Calculations on the gas-phase dissociative ionization e⁻ + SbMe2(OSiMe3) → SbMe(OSiMe3)⁺ + CH3 + 2 e⁻ with PBE0-D3(BJ)//ωB97X-D3(BJ) (remark: not checked against measurements) yield a minimum energy thermochemically required for the reaction at 0 K of 9.53 eV.
Calculations on the gas-phase dissociative ionization e⁻ + Ti(NMe2)2(OH)2 → Ti(NMe2)(OH)2 + NMe2⁺ (rearranged) + 2 e⁻ with ωB97M-V//ωB97X-D3(BJ) (remark: not checked against measurements) yield a minimum energy thermochemically required for the reaction at 0 K of 8.68 eV.